First-principles data

Task: estimate the GAM result for the (010) surface of NaPSe3 (C2/m) (15.3 Å film) (remark: doubtful: it includes the strain energy of another functional's geometry).
Answer: surface energy σ 0.17 J/m²

Q: What does GGA-PBEsol give for the (11-20) surface plane of Ru2RhCo3 (P3m1) (5.2 Å thick film)?
A: The surface energy σ is 3.08 J/m².

Task: estimate the GGA-PBEsol result for the (010) surface plane of LiMgCl2Br (P21/m) (11.3 Å thick film).
Answer: surface energy σ 0.26 J/m²

Task: estimate the MACE-MPA-0+D3(BJ) (machine-learned potential) result for the (11-20) surface of TiSiC2 (P3m1) (9.7 Å film).
Answer: surface energy σ 2.37 J/m²

Task: estimate the PET-OMat-S (machine-learned potential) result for the (0001) surface plane of MgCoO3 (R-3) (13.5 Å thick film).
Answer: surface energy σ 0.82 J/m²

Q: What does r2SCAN meta-GGA give for the (001) surface plane of TaRhP (Pnma) (14.3 Å thick film)?
A: The surface energy σ is 2.21 J/m².

Task: estimate the r2SCAN+SOC result for the (110) surface plane of MgZr3Ti2 (P4/mmm) (8.5 Å thick film) (remark: doubtful: it includes the strain energy of another functional's geometry).
Answer: surface energy σ 1.60 J/m²

Q: What does SevenNet-l3i5 (machine-learned potential) give for the (110) surface plane of HfTi2C2N (I4mm) (6.6 Å thick film)?
A: The surface energy σ is 1.67 J/m².